Calculated properties

HSE06 hybrid DFT gives interstitial Au in GeSi3 (space group P-4m2) (an ordered alloy) a distance from the Au atom to its nearest neighbour, Si (charge +1) of 2.42 Å, a distance from the Au atom to its nearest neighbour, Si (charge 0) of 2.45 Å and a distance from the Au atom to its nearest neighbour, Si (charge -1) of 2.30 Å.

DD-RSH-CAM gives an Au-on-Ge substitution in zinc-blende Ge$_{0.5}$Si$_{0.5}$ a distance from the Au atom to its nearest neighbour, Si (charge +1) of 2.38 Å, a displacement of the Au atom from the lattice site (charge +1) of 0.16 Å, a distance from the Au atom to its nearest neighbour, Si (charge 0) of 2.37 Å, a displacement of the Au atom from the lattice site (charge 0) of 0.14 Å, a distance from the Au atom to its nearest neighbour, Si (charge -1) of 2.36 Å and a displacement of the Au atom from the lattice site (charge -1) of 0.09 Å.